compound  space group  functional  largest lasting moment of a d shell in the paramagnet [μB]  largest instantaneous moment of a d shell [μB]  mass enhancement of the quasiparticles
PtSnMoS6  P3m1  PBEsol+DMFT  0.343  1.888  1.318